Q: What does r2SCAN+D3(BJ)+SOC give for LuAu2AgGa2 [P-3m1]?
A: The mean density of states in a window of roughly ±0.2 eV centred on EF is 0.373 states/eV per atom.

Task: estimate the PBEsol result for tetragonal Cu₂PS₄ [No. 121] ((001) in-plane biaxial strain of +1.2%).
Answer: mean atomic volume 18.7 Å3/atom

Q: What does PBEsol give for tetragonal GaCuBe₂Se₄ [No. 121]?
A: The lowest ω_opt(Γ) (< 0 if imaginary) is 93.62 cm-1, the mean clamped-ion dielectric constant is 8.012 and the direction-averaged n(0) is 2.830.

Task: estimate the HSE06 result for orthorhombic MoBiN₃ [No. 63] (-3% (001) biaxial strain, out-of-plane dimension fixed).
Answer: theoretical bandgap 0.97 eV

Q: What does AM05 give for trigonal Cs₆OTe₂ [No. 164]?
A: The mean clamped-ion dielectric constant is 4.463, the direction-averaged n(0) is 2.113 and the ne − no is 0.002.

Task: estimate the EV93 result for rhombohedral ordered In₀.₆Al₀.₄P₀.₄As₀.₆ [No. 160].
Answer: mh* (harmonic average over directions) 0.222 mₑ

Task: estimate the HSE06 result for orthorhombic AlNb [No. 65].
Answer: mean density of states in a window of roughly ±0.2 eV centred on EF 0.324 states/eV per atom and mean Fermi velocity ⟨vF⟩ 6.560 10⁵ m/s

Task: estimate the WC result for BaMgZn2 [Fm-3m].
Answer: mean density of states in a window of roughly ±0.2 eV centred on EF 0.605 states/eV per atom and mean Fermi velocity ⟨vF⟩ 4.155 10⁵ m/s